## (111) face of bare copper, ordered monolayer of the amine C18H39N (R-NH2 → RNH2*, R = octadecyl), 3.64 molecules per nm², 1 per cell
rev-vdW-DF2 results
remark: not checked against measurements
reaction energy per molecule (from the uncoated surface and the gas, negative if favourable): -2.05 eV
reaction energy per area (from the uncoated surface and the gas, negative if favourable): -7.5 eV/nm²
work function of the uncoated surface: 5.07 eV